Simulation summary

| compound | space group | system | theory | remark | ΔE_sub [eV] |
|---|---|---|---|---|---|
| Mg2Rh5GaB2 | P4/mbm | C substituting for B, 1 in 8 | PET-MAD-S 1.6 (machine-learned potential) | - | 1.96 |
| Y10In3Te3 | P-62m | Se_Te, site fraction 1/6 | DFT-LDA | doubtful: it includes the strain energy of another functional's geometry | -0.34 |
| Mo2Ir3Rh3 | P-6m2 | Pt_Ir, site fraction 1/9 | r2SCAN meta-GGA | - | 0.21 |
| Li4CuBr5 | R3m | Cl substituting for Br (site 3 of 5), 1 in 15 | BLYP | doubtful: it includes the strain energy of another functional's geometry | -0.29 |
| CoN2O2I | Pnma | S substituting for N (site 1 of 2), 1 in 16 | GAM | doubtful: it includes the strain energy of another functional's geometry | 0.04 |
| LuB2C | Pbam | N_C, site fraction 1/8 | HSE06 hybrid DFT | doubtful: it includes the strain energy of another functional's geometry | -0.55 |
| Cd8SeTe7 | P3m1 | P_Se, site fraction 1/4 | DFT (PBEsol) | - | 1.87 |
| PuP | Fm-3m | As_P, site fraction 1/16 | DFT (PBEsol) | - | 0.40 |
| Zr2Sn2S5Se3 | P3m1 | P_S (site 4 of 5), site fraction 1/20 | DFT-LDA | doubtful: it includes the strain energy of another functional's geometry | 2.70 |
| Y6PtTe3S2 | C2/m | Cl_S, site fraction 1/8 | HSE06 hybrid DFT | doubtful: it includes the strain energy of another functional's geometry | 1.47 |
| Ca5Au2 | P-1 | Sr_Ca (3-fold site), site fraction 1/20 | DFT (PBEsol) | - | 0.14 |
| MnGaGe | P4/nmm | Si substituting for Ge, 1 in 8 | r²SCAN+rVV10 | doubtful: it includes the strain energy of another functional's geometry | -0.17 |
| Sr3Ni4Cu4 | I-42m | Co substituting for Cu, 1 in 12 | PET-OMat-S (machine-learned potential) | - | 0.79 |
| Al6PAs5 | C222 | Te_As (site 1 of 3), site fraction 1/10 | DFT (PBEsol) | - | 1.06 |
| MoP2 | Cmc21 | Ag_Mo, site fraction 1/12 | r²SCAN+SOC | doubtful: it includes the strain energy of another functional's geometry | 4.10 |
| In4TeSe2S | Pm | Ge_In (site 4 of 8), site fraction 1/16 | DFT-LDA | doubtful: it includes the strain energy of another functional's geometry | 1.44 |